DFT results

r²SCAN predicts that the (121) face of Ni3B in Pnma (spin-paired calculation) has a workfunction of 5.07 eV.

r²SCAN gives the (01-18) face of ScTi2Mo2Tc2 in R-3m a workfunction of 3.51 eV.

r²SCAN gives the (310) face of Sc2WAl3 in P4332 a workfunction of 3.75 eV.

r²SCAN gives the (010) face of HfCu in Cmcm a workfunction of 3.68 eV.

r²SCAN gives the (201) face of Ba2LuGaSnO3 in P4/nmm a workfunction of 2.58 eV.

r²SCAN predicts that the (100) face of Lu2MnMo2O12 in Pbcn has a workfunction of 6.96 eV.

r²SCAN gives the (131) surface of BaSrGe3 in Cmcm a workfunction of 3.20 eV.

r2SCAN+D4 gives the (0001) surface of Lu2TaS6 in P-31m a workfunction of 6.83 eV.

r²SCAN predicts that the (010) face of WFeIr2 in Cmcm has a workfunction of 4.96 eV.

r²SCAN gives the (01-12) face of Lu2CuAl3 in R-3m a workfunction of 3.66 eV.

r²SCAN predicts that the (112) face of MgCuGe in P4/nmm has a workfunction of 4.35 eV.

r²SCAN predicts that the (411) face of TiRe in Pm-3m has a workfunction of 3.85 eV.